Simulation summary

[HSE06 (VASP, on relaxed structures, arrangements: 3)] boron migrating in charge state +1 along Si⁰-Si²⁺-O (entry 30, with 2.35 Å Si-Si bond and 138° Si-O-Si angle) at the model E interface between (110) silicon and SiO2: formation energy relative to the atom in crystalline Si and a host with the same charge = 1.52 eV